* one Ti atom on free-standing monolayer 1T-PtSe2 with two Se vacancies, one in each face and as close as they can be: r2SCAN+rVV10 (remark: not checked against measurements; may not be converged; a trap on the path costs more to leave) barrier to pass through the sheet from where it lands 0.40 eV
* lone Au atom on free-standing graphene with a triangular tetravacancy (central C and its three neighbours missing) singly H-terminated at its 6 rim sites: RPBE on r2SCAN+rVV10 geometries (remark: not checked against measurements; the highest hop lies on one face, not in the crossing) barrier to pass through the sheet from where it lands 1.45 eV
* single K atom on freestanding pristine monolayer HfSe2 in the 1T phase: HSE06+rVV10 on r2SCAN+rVV10 geometries (remark: not checked against measurements; may not be converged) barrier to pass through the sheet from where it lands 6.40 eV
* single Sn adatom on freestanding graphene with a trivacancy (V3): HSE06+rVV10 on r2SCAN+rVV10 geometries (remark: not checked against measurements; leaving the opening costs more) barrier to pass through the sheet from where it lands 0.61 eV
* Pt adatom on a free-standing 1H-MoS2 monolayer with two neighbouring V_S2 column vacancies, top and bottom S missing in each: RPBE on r2SCAN+rVV10 geometries (remark: not checked against measurements; leaving the opening costs more) barrier to pass through the sheet from where it lands 1.87 eV
* one Co atom on free-standing monolayer 1T-PtSe2 with two Se vacancies, one in each face and as close as they can be: r2SCAN+rVV10 (remark: not checked against measurements; leaving the opening costs more) barrier to pass through the sheet from where it lands 0.86 eV
* single Pt atom on free-standing monolayer 1H-WSe2 with a V_WSe6 vacancy complex (one W and its six Se neighbours missing): r2SCAN+rVV10 (remark: not checked against measurements; the empty opening is metastable; the atom falls into the opening, which then holds it; leaving the opening costs more) barrier to pass through the sheet from where it lands 0.00 eV
* one Ir atom on free-standing monolayer 1H-WSe2 with a vacancy of one W and three of its Se neighbours (cut from the upper face): HSE06+rVV10 on r2SCAN+rVV10 geometries (remark: not checked against measurements; leaving the opening costs more) barrier to pass through the sheet from where it lands (from above) 0.23 eV, barrier to pass through the sheet from where it lands (from below) 0.12 eV
* one Bi atom on free-standing graphene with a trivacancy: rev-vdW-DF2 on r2SCAN+rVV10 geometries (remark: not checked against measurements; leaving the opening costs more) barrier to pass through the sheet from where it lands 2.94 eV
* one Ir atom on a perfect hexagonal SiO2 bilayer sheet without a substrate: rev-vdW-DF2 on r2SCAN+rVV10 geometries (remark: not checked against measurements; the top is a crossing of two electronic states; a trap on the path costs more to leave; assumes that the spin changes freely) barrier to pass through the sheet from where it lands 0.27 eV
* isolated Hf atom on substrate-free 1H-MoS2 single layer with a same-side S vacancy pair on nearest-neighbour sites of the upper face: RPBE on r2SCAN+rVV10 geometries (remark: not checked against measurements; from below, a trap on the path costs more to leave; leaving the opening costs more) barrier to pass through the sheet from where it lands (from above) 4.10 eV, barrier to pass through the sheet from where it lands (from below) 1.44 eV
* one Ca atom on free-standing pristine monolayer 1T-SnS2: RPBE on r2SCAN+rVV10 geometries (remark: not checked against measurements; a trap on the path costs more to leave) barrier to pass through the sheet from where it lands 1.53 eV
* one P atom on free-standing monolayer h-BN with a single N vacancy, the relaxed defect's two sides differ, and one is called the upper: HSE06-D3(BJ) on r2SCAN+rVV10 geometries (remark: r2SCAN+rVV10 missed the one such barrier measured; only between two bound sites, not for getting free; leaving the opening costs more; partly strain, at r2SCAN+rVV10's lattice constant) barrier to pass through the sheet from where it lands (from above) 2.18 eV, barrier to pass through the sheet from where it lands (from below) 2.18 eV
* one Ir atom on a substrate-free GaSe single layer with an isolated Se vacancy in the uppermost Se plane: RPBE on r2SCAN+rVV10 geometries (remark: not checked against measurements; a trap on the path costs more to leave; from below, a trap on the path costs more to leave; assumes that the spin changes freely; leaving the opening costs more) barrier to pass through the sheet from where it lands (from above) 3.80 eV, barrier to pass through the sheet from where it lands (from below) 0.22 eV
* single Mg atom on freestanding pristine monolayer PtSe2 in the 1T phase: RPBE on r2SCAN+rVV10 geometries (remark: not checked against measurements; may not be converged; a trap on the path costs more to leave) barrier to pass through the sheet from where it lands 1.02 eV
* one Sb atom on free-standing graphene with a divacancy whose 4 rim atoms are replaced by O: rev-vdW-DF2 on r2SCAN+rVV10 geometries (remark: not checked against measurements; assumes that the spin changes freely) barrier to pass through the sheet from where it lands 1.45 eV
* free-standing monolayer 1H-MoS2 with a 21.8°, Mo-Mo-bonded 5-7 tilt boundary and one adsorbed V atom: HSE06+rVV10 on r2SCAN+rVV10 geometries (remark: not checked against measurements; leaving the opening costs more) barrier to pass through the sheet from where it lands 0.84 eV
* Cu adatom on freestanding pristine h-BN monolayer, biaxially stretched by 2%: rev-vdW-DF2 on r2SCAN+rVV10 geometries (remark: not checked against measurements) barrier to pass through the sheet from where it lands 6.31 eV
* Ti adatom on a free-standing 1H-WSe2 monolayer with two neighbouring V_Se2 column vacancies, top and bottom Se missing in each: RPBE on r2SCAN+rVV10 geometries (remark: not checked against measurements; assumes that the spin changes freely; leaving the opening costs more) barrier to pass through the sheet from where it lands 1.26 eV
* Na adatom on free-standing O-doped 1H-WS2 monolayer (one upper-face S replaced by O): HSE06+rVV10 on r2SCAN+rVV10 geometries (remark: not checked against measurements) barrier to pass through the sheet from where it lands (from above) 8.32 eV, barrier to pass through the sheet from where it lands (from below) 7.95 eV
* Cs adatom on a free-standing 1H-WS2 monolayer with two neighbouring V_S2 column vacancies, top and bottom S missing in each: RPBE on r2SCAN+rVV10 geometries (remark: not checked against measurements) barrier to pass through the sheet from where it lands 7.93 eV
* single Ta atom on suspended single-layer 1H-TaS2 with one V_S in the top face: RPBE on rev-vdW-DF2 geometries (remark: not checked against measurements) barrier to pass through the sheet from where it lands (from above) 2.22 eV, barrier to pass through the sheet from where it lands (from below) 1.84 eV
* lone molybdenum atom on a free-standing one-layer 1T-ZrS2 membrane with one missing S atom in the top face: HSE06+rVV10 on r2SCAN+rVV10 geometries (remark: not checked against measurements; the top is a crossing of two electronic states; assumes that the spin changes freely) barrier to pass through the sheet from where it lands (from above) 1.97 eV, barrier to pass through the sheet from where it lands (from below) 2.90 eV
* Rh (single atom) / free-standing pristine 1L 1H-MoSe2: rev-vdW-DF2 on r2SCAN+rVV10 geometries (remark: not checked against measurements) barrier to pass through the sheet from where it lands 1.91 eV